Simulation summary

According to DFT (r2SCAN), Li4HfS4 in I-42m has a formation energy of -1.53 eV/atom.